crystal  theory  remark  result
an adatom of W on free-standing monolayer 2H-WSe2  dielectric-dependent range-separated hybrid r2SCAN  a charge is only barely stable  favoured charge state q for E_F in the middle of the gap 0.00 e; most positive stable charge state 1 e; lower limit of the stable charge-state range -2 e
2% biaxially compressed free-standing ML 2H-MoS2 containing one Re_Mo defect  HSE06 hybrid DFT  a charge is only barely stable  favoured charge state q for E_F in the middle of the gap 1 e; most positive stable charge state 1 e; lower limit of the stable charge-state range -1 e
lead atom replacing sulfur in a free-standing 2H-WS2 monolayer  r2SCAN+rVV10  -  favoured charge state q for E_F in the middle of the gap 0.00 e